## C12H8MnN2Se3Sn in P-1, no. 2
r²SCAN+rVV10 results
effective mass mn* for electrons 3° away from [111]: 4.2 m_e
effective electron mass at 14° to the c direction: 20 m_e

## clinopyroxene MgGeO3 in C2/c, no. 15
DFT (r2SCAN) results
effective electron mass at 5° to the c direction: 0.37 m_e
me* at 5° from the (100) plane normal: 0.39 m_e
electron effective mass along [010]: 0.41 m_e

## Nd2HfS5 in Pnma, no. 62
DFT (r2SCAN) results
electron effective mass along [010]: 0.50 m_e
conduction-band effective mass along a: 0.69 m_e
electron effective mass me* along the c direction: 0.75 m_e

## Pb4MgSe5 in R-3m, no. 166
r²SCAN+rVV10 results
electron mass m* in the basal (ab) plane: 0.32 m_e
electron effective mass me* along the c direction: 0.17 m_e

## CaCr2(P2O7)2 in P1, no. 1
r²SCAN+U results
electron effective mass me* along the c direction: 1.0 m_e

## Cs3KCu2F9 in P-3m1, no. 164
DFT (r2SCAN) results
electron mass m* in the basal (ab) plane: 34 m_e

## K3Pr2PmO6 in C2/m, no. 12
DFT (r2SCAN) results
effective mass mn* for electrons 11° away from [101]: 0.70 m_e
electron effective mass along [010]: 0.71 m_e
effective mass mn* for electrons 14° away from [10−1]: 0.72 m_e

## LaSe2Br2 in P-1, no. 2
r²SCAN+rVV10 results
me* along [011]: 0.19 m_e
effective mass mn* for electrons 10° away from [110]: 9.3 m_e